Computed values

crystal, system, theory, remark, result
clean (111) surface of copper, "reaction Hf(NMe2)4 → Hf(NMe2)3* + NMe2* (Hf(NMe2)4 = tetrakis(dimethylamido)hafnium) at a full inhibitor layer of octylphosphonic acid (bound by OctPO3H2 → PC8H18O3* + ½ H2; 5.4 per nm²), 1.48 nm² surface unit cell, gas-phase pressure of 10 Pa", transition-state theory on rev-vdW-DF2//r²SCAN+rVV10, "not checked against measurements; a surface atom is drawn up, over an unknown barrier; from a constrained structure, not a true saddle; its electronic state is in doubt; the final products' energy is unknown; the inhibitors move aside, over an unknown barrier; with estimated vibrations", "log10 of the net turnover frequency in s⁻¹ at 150 °C, neglecting competing reactions -53.1; log10 of the net turnover frequency in s⁻¹ at 250 °C, neglecting competing reactions -44.0; log10 of the net turnover frequency in s⁻¹ at 350 °C, neglecting competing reactions -37.8"
hydroxylated monoclinic ZrO2 (-111) surface with a bridging OH density of 4.5 nm⁻², "reaction [C5H7O2]* + Zr(NMe2)4 → NMe2* + [C5H7O2]Zr(NMe2)3* (Zr(NMe2)4 = tetrakis(dimethylamido)zirconium) at a full inhibitor layer of acetylacetone (enol) (bound by Hacac + OH* → C5H7O2* + H2O; 3.0 per nm²), 1.33 nm² surface unit cell, gas-phase pressure of 10 Pa", transition-state theory on ωB97M-V//r²SCAN+rVV10, not checked against measurements; a higher saddle may lie on the way; an unconfirmed saddle; with estimated vibrations, log10 of the rate constant from the adsorbed state in s⁻¹ at 250 °C -17.9